Simulation summary

compound	system	functional	remark	result
Si vacancy defect near the (110) Si/SiO2 interface	Si side of interface 1, 8.6 Å in, site bound to 4 Si	DFT (r2SCAN)	one site in one model; the same calculation in HSE06 missed its lab check	E(0/-1) − EV, with EV of Si 0.51 eV; E(-1/-2) − EV, with EV of Si 0.71 eV
O vacancy near the interface in HfO2/SiO2/Si(001)	1.3 Å into amorphous SiO2 from interface 4, the lower (001) face of Si against SiO2, site bonded to 2 Si	hybrid DFT (HSE06)	one site in one model; a metastable level; this method missed its lab check	E(+2/+1) − EV, with EV of Si 0.20 eV; distance of the (+2/+1) trap level below EC of Si 0.93 eV; thermodynamic transition level ε(+2/+1) relative to the valence band maximum of amorphous HfO2 3.41 eV; depth of the (+2/+1) defect level below the conduction band edge of amorphous HfO2 2.14 eV; thermodynamic transition level ε(+2/+1) relative to the valence band maximum of amorphous SiO2 3.99 eV; depth of the (+2/+1) defect level below the conduction band edge of amorphous SiO2 3.48 eV
nitrogen vacancy near the Si4O5N2/Si(001) interface	z = 3.4 Å into a-Si4O5N2 (z = 0 at interface 1), bonding neighbors: 3 Si	HISS	one site in one model; the same calculation in HSE06 missed its lab check	E(0/-1) − EV, with EV of Si 1.21 eV
vacant O site with N introduced at the defect near the boundary between HfO2 and (001)-oriented Si	0.3 Å into the amorphous HfO2 from interface 1, the upper (001) face of Si against HfO2	DFT (r2SCAN)	one site in one model; includes a wider rearrangement of the stack; the same calculation in HSE06 missed its lab check	E(+1/-1) − EV, with EV of Si 0.33 eV